First-principles data

Calculations on the (100) surface of Ti2IrSi2 (P4/mbm) (9.1 Å film) with HSE06 hybrid DFT (remark: doubtful: it includes the strain energy of another functional's geometry) yield a γ$_{surf}$ of 2.45 J/m².
With DFT (PBEsol), we obtain for a (11-20)-oriented rhombohedral cesium strontium bromide surface (R-3) (8.1 Å slab) a γ$_{surf}$ of 0.16 J/m².
Calculations on the (101) surface of K2SCl4Br2 (I4/m) (22.7 Å film) with HSE06 hybrid DFT yield a γ$_{surf}$ of 0.06 J/m².
With DFT (PBEsol), we obtain for the (001) surface of Ru5Ir6Co (Immm) (5.7 Å film) a γ$_{surf}$ of 3.55 J/m².
With DFT-LDA, we obtain for a (100)-oriented monoclinic NiPdSn surface (P2$_{1}$/m) (7.7 Å slab) (remark: doubtful: it includes the strain energy of another functional's geometry) a γ$_{surf}$ of 1.60 J/m².
Calculations on a (110)-oriented monoclinic AuBaScTe$_{3}$ surface (P2$_{1}$/m) (11.5 Å slab) with PET-OMAD-S (machine-learned potential) yield a γ$_{surf}$ of 0.38 J/m².
Calculations on a (110)-oriented tetragonal Pd$_{4}$Pt surface (I4/m) (4.3 Å slab) with HSE06 hybrid DFT (remark: doubtful: it includes the strain energy of another functional's geometry) yield a γ$_{surf}$ of 1.59 J/m².
With SevenNet-l3i5 (machine-learned potential), we obtain for a (001)-oriented tetragonal Cs$_{4}$O$_{4}$Pt surface (I4/m) (8.8 Å slab) a γ$_{surf}$ of 0.18 J/m².
Calculations on a (110)-oriented tetragonal Al$_{4}$CoRh$_{5}$ surface (P4/mmm) (6.3 Å slab) with DFT (PBEsol) yield a γ$_{surf}$ of 2.20 J/m².
Calculations on a (100)-oriented orthorhombic AuSb surface (Pnma) (12.3 Å slab) with DFT (PBEsol) yield a γ$_{surf}$ of 0.74 J/m².
With SCAN+rVV10, we obtain for a (11-20)-oriented trigonal ordered LiBa$_{0.5}$Ca$_{0.5}$P surface (P-3m1) (8.8 Å slab) (remark: doubtful: it includes the strain energy of another functional's geometry) a γ$_{surf}$ of 0.83 J/m².
Calculations on a (100)-oriented monoclinic CaCl$_{6}$CsMn surface (C2) (13.8 Å slab) with N12 (remark: doubtful: it includes the strain energy of another functional's geometry) yield a γ$_{surf}$ of 0.08 J/m².
With DFT (PBEsol), we obtain for the (10-11) surface of AlB2 (P6/mmm) (6.1 Å film) a γ$_{surf}$ of 1.92 J/m².
With DFT (PBEsol), we obtain for a (110)-oriented cubic GaNiPdSc surface (F-43m) (4.3 Å slab) a γ$_{surf}$ of 1.33 J/m².
Calculations on the (110) surface of Sr4GaBi (C2/c) (15.1 Å film) with HSE12 (remark: doubtful: it includes the strain energy of another functional's geometry) yield a γ$_{surf}$ of 0.39 J/m².
Calculations on a (100)-oriented orthorhombic Al$_{3}$CoNi$_{3}$ surface (Imm2) (6.6 Å slab) with HSE06 hybrid DFT (remark: doubtful: it includes the strain energy of another functional's geometry) yield a γ$_{surf}$ of 1.83 J/m².